DFT results

When Cd3Hg3S3TeSe2 in P31m is calculated with HSEsol (remark: doubtful: it includes the strain energy of another functional's geometry), the energy of mixing from CdHgSTe and CdHgSSe in the P3m1 structure is -0.211 meV/atom.